[r2SCAN+rVV10] IrVSe4 (space group C2/m): net magnetic moment μ = 0.15 μB/atom
[LDA] SnP (space group R-3m): atomic volume = 25.2 Å^3/atom